Computed values

At the HSE06 hybrid DFT level, As substituting for O (site 2 of 6) in Sc3ZrO6 in P21/m (1 in 24) shows a density of states N(E) averaged over approximately E_F ± 0.4 eV of 0.063 states/eV per atom.

At the HSE06 hybrid DFT level, a sheet of NiCuC4N4 (remark: doubtful: the run may have ended in a false, metastable or unconverged electronic or spin state) shows an electron affinity χ of 5.87 eV.

According to HSE06 hybrid DFT, a (010)-oriented MnOF₂ surface in P2₁/c, No. 14 (12.3-Å-thick slab) (remark: doubtful: it includes the strain energy of another functional's geometry) has a surface formation energy of 0.33 J/m^2.

At the r2SCAN meta-GGA level, the (10-10) surface of YPd2Si in P63/mmc (7.3 Å film) shows a surface formation energy of 1.75 J/m^2.

At the HSE06 hybrid DFT level, the Rh_Sn defect in SnS₂ in I4₁/amd, No. 141 (substituted fraction x = 1/8) shows a calculated largest spacing between adjacent energy levels near the Fermi level of 1.421 eV, a calculated HOMO-LUMO gap of 0.000 eV, a total spin moment per cell of 1 μB and a largest local magnetic moment (spin contribution) of 0.131 μB. In experiments on SnS2 (P-3m1), the band gap is 2.1 eV (n-type).

At the r2SCAN meta-GGA level, the neutral V_Si defect (4-fold site) in AlNi₄Y₂Si₃ in P-4m2, No. 115 (30-site supercell, all Δμ = 0 relative to the elemental phases) shows a formation enthalpy of 3.51 eV.

According to r2SCAN meta-GGA, a (110)-oriented Ni₄Pt₅ surface in I4/mmm, No. 139 (17.0-Å-thick slab) has a density of states N(E) averaged over approximately E_F ± 0.2 eV of 1.072 states/eV per atom, a near-E_F spin polarization of -65.47 % and a largest local magnetic moment (spin contribution) of 1.049 μB.

At the MS0 level, a (001)-oriented SnBaS₃ surface in Pnma, No. 62 (21.8-Å-thick slab) shows an electron affinity χ of 3.56 eV.

At the r2SCAN meta-GGA level, the neutral V_Ti defect in Al₃IrTi₂ in P6₃/mmc, No. 194 (36-atom supercell) shows a density of states N(E) averaged over approximately E_F ± 0.4 eV of 0.644 states/eV per atom, a near-E_F spin polarization of 14.75 %, a total spin moment per cell of 11.08 μB and a largest local magnetic moment (spin contribution) of 0.965 μB.

According to HSE06+D3(BJ), GeC in P2/m has a calculated largest spacing between adjacent energy levels near the Fermi level of 0.443 eV and a calculated HOMO-LUMO gap of 0.443 eV.

According to r2SCAN meta-GGA, the (10-10) surface of TiCoAl in P-62m (19.9 Å film) has a calculated E_g of 0.00 eV.

At the GGA-PBEsol level, the Zn_Al defect in Al₂GaCuRh₂Hf₃ in Cm, No. 8 (substituted fraction x = 1/6) (remark: doubtful: the average over energy may be far from the value at the Fermi level itself, and can even change the other way) shows a density of states N(E) averaged over approximately E_F ± 0.4 eV of 0.395 states/eV per atom.